compound; system; method; remark; mean O 1s core-level binding-energy shift over 32 sites (relative to the O mean in the defect-free film) [eV]; O 1s core-level binding energy shift relative to the O average in the defect-free film (minimum over 32 sites) [eV]; O 1s core-level shift (CLS) from the mean O 1s BE of the defect-free film, maximum across 32 sites [eV]; O 1s core-level shift (CLS) from the mean O 1s binding energy of the defect-free film, averaged over the 7 sites with 1 Ga and 1 Zn nearest neighbours [eV]; O 1s core-level shift (CLS) from the mean O 1s binding energy of the defect-free film, averaged over the 9 sites with 1 Ga and 2 Zn nearest neighbours [eV]; O 1s core-level shift (CLS) from the mean O 1s binding energy of the defect-free film, averaged over the 3 sites with 1 In and 2 Zn nearest neighbours [eV]
a-In–Ga–Zn–O with cation ratio In:Ga:Zn = 1:3:6; "hydroxyl's O at interstitial H (charge -1; with two electrons trapped on metals)"; HSE06 ΔSCF on r²SCAN geometries; "a learned potential made the glass; without the cell's charged background, about 0.2 eV higher per unit of positive charge; some sites may ionize in a larger cell; some sites include a lasting rearrangement of the glass; most sites are probably less stable than at charge +1"; 0.87; -0.16; 2.14; 0.90; 1.23; 0.84